SnGeO2 [P4/nmm] / LDA / mean atomic volume: 15 Å3/atom